First-principles data

According to r²SCAN ΔSCF, an O atom (neighbours Ga at 1.84 Å (which has 4 O), Ga at 1.86 Å (4 O), Zn at 1.89 Å (4 O); 2.48 Å from the defect) at an O vacancy (charge +2; the missing O was bonded to 3 Ga; nearest metals Ga at 2.5 Å, Ga at 2.7 Å, Ga at 3.3 Å, Zn at 3.3 Å and Zn at 3.4 Å) in amorphous 1:2:1 indium-gallium-zinc oxide (remark: not checked against measurements; a learned potential made the glass; includes a lasting rearrangement of the glass; without the cell's charged background, about 0.2 eV higher per unit of positive charge) has an O 1s XPS binding energy shift vs. the mean over O atoms in the defect-free film of 0.74 eV. According to HSE06 ΔSCF on r²SCAN geometries, an O atom (neighbours In at 2.08 Å (which has 6 O), In at 2.15 Å (4 O), In at 2.15 Å (5 O), In at 2.57 Å (5 O); 3.49 Å from the defect) at an O vacancy (charge 0; the missing O was bonded to 4 In; nearest metals In at 1.9 Å, In at 2.2 Å, In at 2.6 Å, In at 2.7 Å and Zn at 3.2 Å) in amorphous 2:1:1 indium-gallium-zinc oxide (remark: not checked against measurements; a learned potential made the glass) has an O 1s XPS binding energy shift vs. the mean over O atoms in the defect-free film of -0.01 eV. According to r²SCAN ΔSCF on HSE06 geometries, an O atom (bonded to 1 Si at 1.59 Å and 1 In at 2.05 Å with an angle of 128°; 1.8 Å into the amorphous SiO2 from the interface) in a stack of simulation model 2 of a non-crystalline SiO2 layer over non-crystalline InGaZnO4 (remark: atoms' shifts narrowly missed their lab check; one small model of the interface; includes this model's interface dipole) has an O 1s BE shift (reference: mean peak position inside the amorphous InGaZnO4 film) of -0.34 eV. At the HSE06 ΔSCF on r²SCAN+rVV10 geometries level, an O atom (in C2H7HfO3Zn; bonded to H, Hf and Zn) of the adsorbed product of the step Hf-O-H* + ZnEt2 → Hf-O-ZnEt* + C2H6 (earlier: HfCl4 binds at O-H and loses Cl as HCl, then H2O replaces the grafted group's Cl with OH, releasing HCl (three times)) on α-cristobalite SiO2(101) with 4.9 single silanols per nm² (coverage 0.61 per nm²) (remark: not checked against measurements; the product may have lower forms) shows a ΔBE(O 1s) vs. gas-phase H2O (reference O bonded to 2 H) of -2.00 eV. According to r²SCAN ΔSCF on HSE06 geometries, an O atom (bonded to 3 Al at 1.75 to 1.88 Å; 4.2 Å from the defect's centre; 5.3 Å into the amorphous Al2O3 from the interface) at interstitial H (charge +1; 5.1 Å into the amorphous Al2O3 from the interface) in a stack of amorphous SiO2 with an amorphous Al2O3 overlayer (remark: atoms' shifts narrowly missed their lab check; one small model of the interface; includes a wider rearrangement of the stack) has an O 1s binding energy shift relative to the average inside the defect-free amorphous Al2O3 of 0.95 eV. At the PBEsol ΔSCF on HSE06 geometries level, an O atom (bonded to 2 Al at 1.77 to 1.90 Å and 1 In at 2.11 Å; 1.6 Å from the defect's centre; 0.7 Å into the amorphous Al2O3 from the interface) at an O vacancy (charge +2; 1.2 Å into the amorphous Al2O3 from the interface) in a stack of amorphous-Al2O3/bixbyite-In2O3(001) stack (remark: atoms' shifts narrowly missed their lab check; one small model of the interface; includes this model's interface dipole) shows a core-level O 1s binding-energy shift (relative to the mean line inside the bixbyite In2O3 without the defect) of 1.76 eV, an initial-state part of the O 1s shift (relative to the mean line inside the bixbyite In2O3 without the defect) of 0.90 eV and a final-state (screening) part of the O 1s shift (relative to the mean line inside the bixbyite In2O3 without the defect) of 0.86 eV. At the PBEsol ΔSCF on HSE06 geometries level, the mean line of the regular O atoms inside the amorphous SiO2 in a stack of amorphous SiO2 on rutile SnO2(101) (remark: one small model of the interface; includes this model's interface dipole) shows a core-level O 1s binding-energy shift (relative to the mean line inside the rutile SnO2) of 1.14 eV. At the PBEsol ΔSCF on HSE06 geometries level, an O atom (bonded to 3 Al at 1.78 to 1.93 Å; 2.6 Å into the amorphous Al2O3 from the interface) in a stack of Al2O3 on As-terminated GaAs(001) (remark: atoms' shifts narrowly missed their lab check; one small model of the interface) shows an O 1s BE shift (reference: mean peak position inside the amorphous Al2O3 film) of 0.04 eV, an O 1s binding-energy shift in the initial-state approximation, referenced to the mean line inside the amorphous Al2O3 layer of 0.26 eV and an electronic relaxation contribution to the O 1s BE shift from the average over interior oxygen atoms of the amorphous Al2O3 of -0.22 eV.